Simulation summary

When the (0 1 0) surface plane of HfSr2Te4 (Pbam, #55) (13.1 Å thick film) is calculated with N12-SX, the CBM depth below vacuum is 3.2 eV.
When the (1 0 0) surface plane of Zn2CdMg2S5 (I-4m2, #119) (3.9 Å thick film) is calculated with PBEsol, the CBM depth below vacuum is 3.5 eV.
When a freestanding sheet of Sn3TiS2Se6 (Cm, #8) (1L) is calculated with MS-B86bl, the CBM depth below vacuum is 5.6 eV.
We ran HSEsol on the (0 0 1) surface plane of SnSr2 (Pnma, #62) (5.0 Å thick film) and found that its CBM depth below vacuum is 1.8 eV.
When the (1 0 1) surface plane of AlGaSrSe4 (P4/nbm, #125) (12.0 Å thick film) is calculated with BEEF-vdW, the CBM depth below vacuum is 4.0 eV.
We ran r2SCAN on the (11-20) surface plane of AlScN2 (P3m1, #156) (5.0 Å thick film) and found that its CBM depth below vacuum is 2.2 eV.
When a neutral W vacancy (V_W) (12-fold site) in a sheet of WSTe (36 atoms/cell) is calculated with r2SCAN, the CBM depth below vacuum is 4.7 eV.
When the (001) surface of alpha-TeVO4 (P21/c) (6.0 Å film) is calculated with optPBE-vdW, the CBM depth below vacuum is 4.1 eV.
When a freestanding sheet of TiS2I2 (C2/m, #12) (3-layer-thick film) is calculated with TASK, the CBM depth below vacuum is 4.9 eV.
We ran mBEEF on the (1 0 0) surface plane of HgCd4Se5 (I-4m2, #119) (8.6 Å thick film) and found that its CBM depth below vacuum is 4.5 eV.
We ran LDA on a freestanding sheet of Bi2Sb2S3Te3 and found that its CBM depth below vacuum is 5.0 eV.
When the (1 0 0) surface plane of CaBaTe4 (P4/nbm, #125) (13.8 Å thick film) is calculated with r2SCAN, the CBM depth below vacuum is 3.6 eV.